DFT results

Within r²SCAN+rVV10, Ag2CuPTe4 (I-4) is found to have an averaged Ag self-IFC of 53 N/m, an averaged Cu self-IFC of 80 N/m, an averaged P self-IFC of 152 N/m and an averaged Te self-IFC of 112 N/m.
VTi7N8 (Fm-3m, #225) was studied in r2SCAN meta-GGA, where its Ti phonon band center equals 253 1/cm, its V phonon band center equals 235 1/cm and its N phonon band center equals 536 1/cm.
PtSrGe3 (I4mm, #107) was studied in r2SCAN meta-GGA, where its a-axis resistivity at 300 K equals 20 μΩ·cm and its resistivity ρc at T = 300 K equals 28 μΩ·cm.
Within r²SCAN+SOC, anti-Ruddlesden-Popper Sr4Sb2O (I4/mmm, #139) is found to have an undoped electrical conductivity over relaxation time along the a axis at 600 K of 6.6e-05 ×10¹⁸ per Ω m s, an undoped electrical conductivity over relaxation time along the a axis at 900 K of 0.0051 ×10¹⁸ per Ω m s, an undoped electrical conductivity over relaxation time along the c axis at 600 K of 1.8e-05 ×10¹⁸ per Ω m s and an undoped electrical conductivity over relaxation time along the c axis at 900 K of 0.0014 ×10¹⁸ per Ω m s.